First-principles data

With r2SCAN molecular dynamics, we obtain for one impact of a neutral 25 eV Ar atom on Cl-passivated 2×1 Si(100) surface with each dimer atom capped by a single Cl (incident along the normal, on a line that passes 1.91 Å from Si 1.2 Å below the top and 0.14 Å from Si 2.5 Å below the top, slab at 0 K, depths below the host's highest atom, negative above it) (remark: one trajectory, not a mean) a potential energy gain after 37.3 fs of 1.23 eV, a potential energy gain after 43.4 fs of 3.57 eV, a potential energy gain after 57.3 fs of 13.94 eV, a potential energy gain after 103.3 fs of 17.83 eV, a potential energy gain after 269.2 fs of 14.60 eV and a potential energy gain after 389.2 fs of 12.65 eV.
With r2SCAN molecular dynamics, we obtain for one impact of a neutral 8 eV He atom on adsorbate-free W(100) (normal incidence, impact parameters 1.87 and 1.94 Å to two top-layer W atoms, slab at 0 K, depth measured from the topmost host atom, positive inward) (remark: one trajectory, not a mean) a potential energy gain after 88.5 fs of 0.41 eV.